Simulation summary

## barium trimolybdate (space group P21/c)
r2SCANh results
ε∞: 4.16
lowest zone-centre optical mode frequency: 40 cm⁻¹
highest zone-centre phonon wavenumber with the longitudinal-optical (LO) correction: 1028 cm⁻¹

## wurtzite-derived Mg2N3Sb
r²SCAN results
ε∞: 4.99
lowest zone-centre optical mode frequency: 139 cm⁻¹
highest zone-centre phonon wavenumber with the longitudinal-optical (LO) correction: 805 cm⁻¹
mean wavenumber of the polar vibrational modes: 482 cm⁻¹

## CrO6ScTe (space group P321)
HSE06, on the structure from r2SCAN results
ε∞: 4.12

## BeS2Zn (space group R3m)
HSE06+D3 results
ε∞: 5.08
lowest zone-centre optical mode frequency: 113 cm⁻¹
highest zone-centre phonon wavenumber with the longitudinal-optical (LO) correction: 662 cm⁻¹

## FeGe2MgO6 (space group C2/c)
HSE06, on the structure from r2SCAN+U results
ε∞: 3.40

## Ca4O5Zn (space group I4)
r²SCAN results
ε∞: 3.78
lowest zone-centre optical mode frequency: 104 cm⁻¹
highest zone-centre phonon wavenumber with the longitudinal-optical (LO) correction: 581 cm⁻¹
mean wavenumber of the polar vibrational modes: 145 cm⁻¹

## BaIn2Sb4 (space group Pnma)
r²SCAN results
ε∞: 19.75
lowest zone-centre optical mode frequency: 18 cm⁻¹
highest zone-centre phonon wavenumber with the longitudinal-optical (LO) correction: 180 cm⁻¹
largest principal static dielectric constant: 51.0

## ScV2O6 (space group Cm)
HSE06, on the structure from r2SCAN+U results
ε∞: 5.72

## orthorhombic barium digermanide
r²SCAN results
ε∞: 11.53
lowest zone-centre optical mode frequency: 44 cm⁻¹
highest zone-centre phonon wavenumber with the longitudinal-optical (LO) correction: 289 cm⁻¹
largest principal static dielectric constant: 19.6

## BiMnO5V (space group P-1)
HSE06, on the structure from r2SCAN+U results
ε∞: 4.52

## BeCu2SiTe4 (space group I-42m)
HSEsol results
ε∞: 8.94
lowest zone-centre optical mode frequency: 70 cm⁻¹
highest zone-centre phonon wavenumber with the longitudinal-optical (LO) correction: 491 cm⁻¹

## Co2GaLi3O6 (space group C2/m)
r2SCAN+U results
ε∞: 4.61
lowest zone-centre optical mode frequency: 194 cm⁻¹
highest zone-centre phonon wavenumber with the longitudinal-optical (LO) correction: 699 cm⁻¹
wavenumber of the lowest infrared-active vibration: 194 cm⁻¹
zero-frequency birefringence: 0.695

## ZnBeO2 (space group I-42d)
HSEsol results
ε∞: 3.43
lowest zone-centre optical mode frequency: 180 cm⁻¹
highest zone-centre phonon wavenumber with the longitudinal-optical (LO) correction: 926 cm⁻¹

## Fe7Ti5O18 (space group P1)
HSE06, on the structure from r2SCAN+U results
ε∞: 5.74

## Cu3LaS3 (space group P-31m)
HSE06 results
ε∞: 7.33
lowest zone-centre optical mode frequency: 72 cm⁻¹
highest zone-centre phonon wavenumber with the longitudinal-optical (LO) correction: 319 cm⁻¹

## LiAlTe2 (space group I-42d)
r²SCAN results
ε∞: 5.60

## Ca5Mo2N7 (space group P-1)
r²SCAN results
ε∞: 5.51
lowest zone-centre optical mode frequency: 90 cm⁻¹
highest zone-centre phonon wavenumber with the longitudinal-optical (LO) correction: 903 cm⁻¹
wavenumber of the lowest infrared-active vibration: 95 cm⁻¹
zero-frequency birefringence: 0.666

## CuPt-ordered Ga0.5Al0.5As
HSEsol results
ε∞: 9.45
lowest zone-centre optical mode frequency: 69 cm⁻¹
highest zone-centre phonon wavenumber with the longitudinal-optical (LO) correction: 395 cm⁻¹

## MgZn4O5 (space group P3m1)
r2SCANh results
ε∞: 3.63
lowest zone-centre optical mode frequency: 36 cm⁻¹
highest zone-centre phonon wavenumber with the longitudinal-optical (LO) correction: 662 cm⁻¹

## Ti7Ge3O20 (space group Cmmm)
r²SCAN results
ε∞: 6.07
lowest zone-centre optical mode frequency: -93 cm⁻¹
highest zone-centre phonon wavenumber with the longitudinal-optical (LO) correction: 816 cm⁻¹

## α-gallium oxide (space group R-3c)
HSE06 results
ε∞: 3.84
lowest zone-centre optical mode frequency: 158 cm⁻¹
highest zone-centre phonon wavenumber with the longitudinal-optical (LO) correction: 716 cm⁻¹
observed: electronic permittivity 3.69 (α, corundum)

## BaMn2O4 (space group Pbcm)
HSE06, on the structure from r2SCAN+U results
ε∞: 4.59

## N2OTi2 (space group P1)
r²SCAN results
ε∞: 9.98
lowest zone-centre optical mode frequency: 154 cm⁻¹
highest zone-centre phonon wavenumber with the longitudinal-optical (LO) correction: 816 cm⁻¹
mean wavenumber of the polar vibrational modes: 256 cm⁻¹

## alpha-Ga4GeO8
r2SCANh results
ε∞: 3.47
lowest zone-centre optical mode frequency: 112 cm⁻¹
highest zone-centre phonon wavenumber with the longitudinal-optical (LO) correction: 839 cm⁻¹